Simulation summary

Sr₉In₃O₂ [P3̄m1, no. 164], Ba_Sr defect (12-fold site), substitution level 1/18 / AM05 (remark: doubtful: it includes the strain energy of another functional's geometry) / energy of substitution 0.1 eV
Mg₃Ga [Pm3̄m, no. 221], (111) slab, 12.5 Å thin film / HSE06 (remark: doubtful) / DOS near EF (about ±0.2 eV) 0.336 states/eV per atom
Al7InP8 [P-3m1] / PET-OMat-S (machine-learned potential) / polycrystalline shear modulus in the Voigt-Reuss-Hill approximation 29.99 GPa / Young's modulus (Voigt–Reuss–Hill average) 81.21 GPa / highest Γ-point phonon frequency of the simulation cell 394.3 cm⁻¹ / AlP–InP mixing energy (P63/mmc endmembers as reference) 28.47 meV/atom / νH 0.354 / polycrystalline longitudinal elastic wave velocity vl 6.258 km/s
AcCuF₆ [R3̄m, no. 166] / HSE06 / lattice parameter a 7.161 Å / c 6.885 Å / density 6.592 g/cm3 / average nearest-neighbor distance 1.978 Å / minimum atomic pair distance r_min 1.879 Å
KScSeTe [R3m, no. 160], neutral Sc_K defect, 28-site supercell, all Δμ = 0 relative to the elemental phases / MS1 (remark: doubtful: it includes the strain energy of another functional's geometry) / energy of formation 2.0 eV
Ca₂Cu₃Ga [P6₃/mmc, no. 194] / PET-MAD-S 1.6 (machine-learned potential) (remark: without LO-TO splitting) / maximum zone-center phonon frequency (no LO-TO splitting) 221 cm⁻¹
B1 ZnO, N_O defect, 12.5% N substitution / optB88-vdW / computed widest band gap in the vicinity of the Fermi level 0.769 eV / computed energy gap between occupied and unoccupied states 0.000 eV; vs measured: undoped ZnO (hexagonal, P63mc): band gap = 3.35 eV
UOF₄ [R3m, no. 160], neutral V_O defect, cell size N_atoms = 36 / PBEsol+SOC (remark: doubtful: the moment doesn't fit the electron count, so bands are partly filled on this k-mesh) / M_tot per cell 1.262 μB / maximum local spin moment 0.656 μB / largest single-atom μ_orb (magnitude) 0.788 μB
La₃Mn₂N₅ [Immm, no. 71] / r²SCAN (remark: not the ground state) / DOS near EF (about ±0.2 eV) 0.550 states/eV per atom / spin polarisation near the Fermi level 54.16 % / maximum local spin moment 2.865 μB
RhPtSi [F-43m], Fe substituting for Pt, 1 in 8 / MS-B86bl (remark: doubtful: it includes the strain energy of another functional's geometry) / energy of substitution 1.6 eV
In₄As₃Sb [P4̄m2, no. 115], Te_As defect (site 2 of 2), substitution level 1/12 / PET-OMat-S (machine-learned potential) / energy of substitution -0.2 eV
CaYAgIn [F4̄3m, no. 216], neutral Y_Ca defect, cell size N_atoms = 32 / r²SCAN / DOS near EF (about ±0.4 eV) 0.490 states/eV per atom
TiNi₂CuAl₂ [Amm2, no. 38], neutral V_Al defect (next to 4 Al, 2 Cu, 6 Ni and 2 Ti), cell size N_atoms = 24 / PBEsol / DOS near EF (about ±0.4 eV) 0.648 states/eV per atom
Sc2InAl2N5 [I4mm], Zr substituting for Sc (site 2 of 2), 1 in 10 / HSE06 / computed widest band gap in the vicinity of the Fermi level 1.113 eV / computed energy gap between occupied and unoccupied states 0.000 eV
KNa₂VO₄ [I4̄2m, no. 121], (100) slab, 8.6 Å thin film / HSE03 / computed Eg (direct) 4.588 eV
Cr₃Al₄ [I4/mmm, no. 139], (100) slab, 7.5 Å thin film / MVS (remark: doubtful) / computed band gap 0.0 eV
Cu3Si [C2/m], Bi substituting for Si, 1 in 8 / r²SCAN+D3(BJ) / energy of substitution 2.1 eV
La₅RuTe₄ [I4/m, no. 87], (001) slab, 6.4 Å thin film / PBEsol / work function φ 3.2 eV
B1 ScSe, (110) slab, 9.5 Å thin film / HSE06 / work function φ 3.0 eV
InBN₂ [I4̄2d, no. 122], (110) slab, 4.8 Å thin film / r²SCAN / VBM depth below vacuum 4.7 eV
Ti₅Sn₄ [P6₃/mcm, no. 193], neutral V_Sn defect (9-fold site), cell size N_atoms = 36 / r²SCAN+SOC / DOS near EF (about ±0.4 eV) 0.855 states/eV per atom
YC₂ [C2/m, no. 12], neutral V_C defect (next to 1 C), yttrium-rich, 24 atoms/cell / PBEsol / energy of formation 0.4 eV
La2AgCu [Pmn21] / PBEsol (remark: without LO-TO splitting) / maximum zone-center phonon frequency (no LO-TO splitting) 142 cm⁻¹
HfCoSi₂ [Cmcm, no. 63], (100) slab, 9.3 Å thin film / r²SCAN / DOS near EF (about ±0.2 eV) 0.494 states/eV per atom
Zr₂ZnAl [I4/mmm, no. 139], (100) slab, 8.6 Å thin film / TASK / work function φ 3.4 eV
Cs2RuCl2Br4 [I4/mmm] / PBEsol+DMFT / largest long-lived d-shell local moment in the paramagnetic state 1.732 μB / largest unscreened (instantaneous) d-shell local moment 2.125 μB
Nb2IrCo3 [P63/mmc], (10-10) surface, 4.1 Å film / HSE12s (remark: doubtful: it includes the strain energy of another functional's geometry) / surface energy per unit area 2.7 J/m^2
W₂Mo₂GeSi₇ [P4mm, no. 99] / r²SCAN+SOC / DOS near EF (about ±0.4 eV) 0.115 states/eV per atom
SnPtO₄ [Cmmm, no. 65], (100) slab, 6.5 Å thin film / HSE06 / computed band gap 1.8 eV
Rb₃LuF₆ [C2/m, no. 12], (010) slab, 9.9 Å thin film / rev-vdW-DF2 / VBM depth below vacuum 6.6 eV
TlSe-type InGaTe₂, (100) slab, 8.3 Å thin film / r²SCAN / average nearest-neighbor distance 2.820 Å / film thickness (nucleus to nucleus) 7.119 Å / minimum atomic pair distance r_min 2.612 Å
IrF₃ [R3̄c, no. 167], (112̄0) slab, 12.4 Å thin film / HSE06 / electron affinity (EA) 5.7 eV